{"formula": "4H-SiC", "case": "Mo substituting for C, 4H, C h-site, q = 0, off-site relaxed Mo, akin to an interstitial plus adjacent vacancy, directional average", "xc": "PBEsol (partly with r2SCAN force constants) + T-matrix and Boltzmann transport", "remark": "the same calculation in r2SCAN missed its lab check; from a small supercell, whose images affect the defect strongly", "lattice thermal conductivity κ_L (300 K, 1e17 defects/cm³) [W m⁻¹ K⁻¹]": 421, "phonon heat conductivity for 1 × 10¹⁸ defects per cubic centimetre at 300 K [W m⁻¹ K⁻¹]": 390, "phonon thermal conductivity at 300 K and a defect density of 1 × 10¹⁹ cm⁻³ [W m⁻¹ K⁻¹]": 275, "300 K lattice thermal conductivity at a defect density of 1E20 cm-3 [W m⁻¹ K⁻¹]": 128}